According to r²SCAN, langbeinite-type Cs2Mg2W3O12 has a total magnetic moment per atom of 0.00 μ_B/atom.
According to HSE06, PtSnTe (P213) has a κL along the highest-κL direction (BTE, HSE06, 300 K) of 11.82 W/(m·K).
According to isotropic Eliashberg theory in r²SCAN, famatinite-type Cu3AsSe4 has a superconducting transition temperature from isotropic Eliashberg theory of 0.0 K.
According to r²SCAN+U, the (11-1) facet of NiAsO3 (P1) (remark: may be polar) has a specific surface energy of 0.92 J m-2.
According to r²SCAN+rVV10, the (111) facet of MnP-type PdGe (Pnma) has a specific surface energy of 1.38 J m-2.
At the r²SCAN level, La2BeO4 (Pnma) shows a V/N of 15.2 Å³ per atom.
According to r²SCAN, Nd(HCO2)(SO4)·H2O (P41) (remark: 4f moments left out) has a total magnetic moment per atom of 0.00 μ_B/atom.
According to r²SCAN+rVV10, Ag2SnTe2Se (Cmc21) has a conduction-band density of states effective mass of 0.06 mₑ, a m*_DOS,h of 2.05 mₑ, a minimum interband spacing to the next-higher band over near-edge electron states of 0.71 eV, an electron effective mass in the lightest direction of 0.05 mₑ, a largest principal value of the conduction-band effective mass tensor of 0.11 mₑ and a splitting between the spin-up and spin-down conduction band minima of 0.00 eV.
According to Boltzmann equation in r²SCAN, with Mg's mass set to 65.4, wurtzite MgSe (P63mc) (temperature: 300, grain: 20, mass of: Mg, mass: 65.4) has an average lattice thermal conductivity at 300 K for a grain size of 20 nm (BTE, r2SCAN, atomic mass of one element modified) of 4.37 W/(m·K).
At the r²SCAN level, the (10-1) surface of HfZr4O (C2/c) shows a WF of 3.37 eV.
According to r²SCAN, EuRhIn2 (Cmcm) has a bulk modulus B of 71 GPa.
According to HSE06, Sr7W4O19 (C2/m) has a theoretical energy gap of 4.28 eV.